r2SCAN+rVV10 gives Bi16Ca16Mg7Ti (P1) a shear elastic modulus of 21 GPa and an E-modulus of 51 GPa.